1. free-standing (211) slab of antipolar orthorhombic (Pbca) Hf$_{0.5}$Zr$_{0.5}$O$_{2}$ with 5 cation layers, indexed on a 10.0 × 5.2 × 5.1 Å cell, Hf and Zr in alternate planes, at +1.5% biaxial strain, bare: r2SCAN on r2SCAN+rVV10 geometries (remark: not checked against measurements) parent-crystal energy at the film's strain, referenced to the bulk monoclinic P21/c phase at zero strain 54.1 meV per cation